{"formula": "SiH3N(CH3)2 adsorbed on the silicon-terminated (112) face of tetragonal WSi2 already covered with 18.5 tungsten atoms per square nanometer", "case": "supercell area of 1.24 nm²", "xc": "rev-vdW-DF2", "remark": "a pose with a barely broken bond is lower; an adsorbed state may be short-lived; it may split as it lands; the layer is metastable", "shortest N-W distance (adsorbate N, surface W) [Å]": 2.26, "shortest Si-W distance (adsorbate Si, surface W) [Å]": 2.53, "shortest H-W distance (adsorbate H, surface W) [Å]": 1.82, "length of the longest C-N bond within the adsorbed species [Å]": 1.48, "r(N–Si) within the adsorbate [Å]": 1.87, "length of the longest Si-H bond within the adsorbed species [Å]": 1.81}